Task: estimate the MACE-MPA-0+D3(BJ) (machine-learned potential) result for KLaZr2O6 (potassium lanthanum zirconium oxide) (space group Imm2) (remark: without LO-TO splitting).
Answer: highest phonon wavenumber at q = 0 (without LO–TO splitting) 740 cm⁻¹

Task: estimate the r2SCAN+D3(BJ) result for Sc2WN4 (scandium tungsten nitride) (space group Fddd) (remark: doubtful).
Answer: low-frequency dielectric constant 33.0